{"formula": "GeAs2Te4", "sg": "R-3m", "xc": "r2SCAN with spin-orbit coupling", "signed inversion gap at the r2SCAN level (positive if normal, negative if inverted) [eV]": 0.47}
{"formula": "orthorhombic Ba2ZnAs2", "sg": "Ibam", "xc": "r2SCAN with spin-orbit coupling", "signed inversion gap at the r2SCAN level (positive if normal, negative if inverted) [eV]": 1.07}
{"formula": "cubic TiIrZnAl", "sg": "F-43m", "xc": "r2SCAN with spin-orbit coupling", "signed inversion gap at the r2SCAN level (positive if normal, negative if inverted) [eV]": 1.00}
{"formula": "chalcopyrite TlAgSe2", "xc": "r2SCAN with spin-orbit coupling", "signed inversion gap at the r2SCAN level (positive if normal, negative if inverted) [eV]": -0.52}
{"formula": "trigonal Ge2As2Te5", "sg": "P-3m1", "xc": "r2SCAN with spin-orbit coupling", "signed inversion gap at the r2SCAN level (positive if normal, negative if inverted) [eV]": 0.26}
{"formula": "CaBi2Te2S2", "sg": "R-3m", "xc": "r2SCAN with spin-orbit coupling", "signed inversion gap at the r2SCAN level (positive if normal, negative if inverted) [eV]": 0.23}
{"formula": "trigonal Ca2SnI6", "sg": "P-3m1", "xc": "r2SCAN with spin-orbit coupling", "signed inversion gap at the r2SCAN level (positive if normal, negative if inverted) [eV]": 2.26}
{"formula": "rhombohedral thallium bismuth diselenide (TlBiSe2)", "sg": "R-3m", "xc": "r2SCAN with spin-orbit coupling", "signed inversion gap at the r2SCAN level (positive if normal, negative if inverted) [eV]": -0.19}